Calculated properties

Cu2CdGeS2Se2 in Fmm2, biaxial ε∥ = -2.4%, (001) plane; DFT-PBEsol; softest optical mode frequency at q = 0 (negative if unstable) 48.64 cm^-1
ordered Ge0.25Si0.75O2 in Cmmm; DFT-PBEsol; softest optical mode frequency at q = 0 (negative if unstable) 198.6 cm^-1; average lattice thermal conductivity at 300 K 44.25 W/m-K; average κL at 300 K (isotopically pure) 45.99 W/m-K